First-principles data

Formula	Space group	Theory	Result
ScRuPdGa	F-43m, No. 216	r²SCAN	reflectance (450 nm) 46 %; reflectance (550 nm) 42 %; reflectance (633 nm) 49 %; reflectance (650 nm) 49 %
Cs2TlBi	P21/m	r²SCAN+rVV10	energy above hull 33 meV/atom; cohesive energy 2.04 eV/atom; density 5.67 g/cm³; formation energy with spin-orbit coupling -0.456 eV/atom
KNaTlSb	F-43m, No. 216	r²SCAN+rVV10	volume 30.4 Å³/atom
NiInSe2	Cc, No. 9	r²SCAN	net moment 0.25 μB/atom
Y2ZnSi2	P4/mbm, No. 127	r²SCAN	mean Bader charge (Y) 1.55 e; mean Bader charge (Zn) -0.42 e; mean Bader charge (Si) -1.34 e
Y6CO2N3	C2/m, No. 12	r²SCAN	bulk modulus 159 GPa
TlAuSnS3	P2_1/m, No. 11	r²SCAN+rVV10 shifted to the HSE06 gap	computed onset above band gap 0.60 eV; onset of direct absorption at 10 per μm 2.37 eV; direct absorption at 589 nm 3.8 per μm; efficiency of an ideal solar cell 0.5 μm thick by direct absorption 15.6 %
Sr2Pt4Zn3In	P-4m2, No. 115	r²SCAN	states at the Fermi level per eV per atom of its element (Sr 4d) 0.32; states at the Fermi level per eV per atom of its element (Pt 5d) 0.17; states at the Fermi level per eV per atom of its element (Zn 3d) 0.008; states at the Fermi level per eV per atom of its element (In 5s) 0.081; states at the Fermi level per eV per atom of its element (In 5p) 0.61
YIn3Se4	R-3m, No. 166	r²SCAN+rVV10	mean Bader basin volume (Y) 15.2 Å³; mean Bader basin volume (In) 24.3 Å³; mean Bader basin volume (Se) 31.9 Å³
C4H2N2O4	P2_12_12_1, No. 19	HSE06	computed band gap 3.19 eV
BaAu6Al4	P1, No. 1	r²SCAN	states at the Fermi level per eV per atom of its element (Ba 5d) 0.36; states at the Fermi level per eV per atom of its element (Au 5d) 0.058; states at the Fermi level per eV per atom of its element (Al 3p) 0.33
BaAu10Sb	Pmmm, No. 47	r²SCAN	absorption of a small sphere in water (400 to 700 nm) 20 μm²/μm³; absorption of a small sphere in water (700 to 1350 nm) 4.7 μm²/μm³